Computed values

When an extra Mo atom in amorphous TeO2 (charge +3, mean over cells) is calculated with r²SCAN (remark: not checked against measurements; a learned potential made the glass; a lower path may be missing; a saddle is unconfirmed), the barrier to migrate 10 Å from its lowest site is 4.15 eV.
When an additional Fe atom in F-doped silica glass (SiOF) with 7% F (charge +1, mean over cells) is calculated with PBEsol on r2SCAN geometries (remark: not checked against measurements; the glass is a bond-switching model), the barrier to migrate 10 Å from its lowest site is 0.51 eV.
We ran DD-PBE0 on r2SCAN geometries on Ti_i in amorphous Al<sub>2</sub>O<sub>3</sub> (charge 0, mean over cells) (remark: not checked against measurements; a learned potential made the glass; a lower path may be missing; charge or spin leaves the guest in some cells) and found that its barrier to migrate 10 Å from its lowest site is 3.06 eV.
We ran HSE06 on r2SCAN geometries on Ni_i in amorphous MgAl<sub>2</sub>O<sub>4</sub> (charge 0, mean over cells) (remark: not checked against measurements; a learned potential made the glass; an electronic state is unsure) and found that its barrier to migrate 10 Å from its lowest site is 2.22 eV.
When W_i in amorphous GeS<sub>2</sub> (charge 0, mean over cells) is calculated with r²SCAN (remark: not checked against measurements; a learned potential made the glass; a saddle is unconfirmed; the guest binds to a flaw of the glass in some cells; a lower path may be missing), the barrier to migrate 10 Å from its lowest site is 4.76 eV.
We ran HSE06 on r2SCAN geometries on an extra Mn atom in organosilicate glass (SiCOH) whose bridges are one-quarter CH<sub>2</sub> (charge +1, mean over cells) (remark: not checked against measurements; the glass is a bond-switching model; a lower path may be missing) and found that its barrier to migrate 10 Å from its lowest site is 0.90 eV.
When an extra Al atom in borosilicate glass with four B to 15 Si (charge +1, mean over cells) is calculated with DD-PBE0 on r2SCAN geometries (remark: not checked against measurements; the glass is a bond-switching model), the barrier to migrate 10 Å from its lowest site is 2.46 eV.
When an extra Ga atom in amorphous WO3 (charge +3, mean over cells) is calculated with DD-PBE0 on r2SCAN geometries (remark: not checked against measurements; a learned potential made the glass; a saddle is unconfirmed; a lower path may be missing), the barrier to migrate 10 Å from its lowest site is 2.51 eV.
When an additional Sc atom in organosilicate glass (SiCOH) containing one CH3 group for every three Si (charge +1, mean over cells) is calculated with r2SCAN+rVV10 on r2SCAN geometries (remark: not checked against measurements; the glass is a bond-switching model; a saddle is unconfirmed; an electronic state is unsure), the barrier to migrate 10 Å from its lowest site is 2.79 eV.
When an interstitial Ni atom in hydrogenated amorphous silicon containing 10 at.% hydrogen (charge 0, mean over cells) is calculated with r²SCAN (remark: not checked against measurements; a learned potential made the glass; a saddle is unconfirmed), the barrier to migrate 10 Å from its lowest site is 1.24 eV.
When an extra Ag atom in hydrogenated amorphous silicon carbonitride (SiCN:H) with 39% H (charge 0, mean over cells) is calculated with HSE06 on r2SCAN geometries (remark: not checked against measurements; the glass is a bond-switching model), the barrier to migrate 10 Å from its lowest site is 0.71 eV.
We ran HSE06 on r2SCAN geometries on an additional Ag atom in F-doped silica glass (SiOF) with 7% F (charge 0, mean over cells) (remark: not checked against measurements; the glass is a bond-switching model) and found that its barrier to migrate 10 Å from its lowest site is 0.99 eV.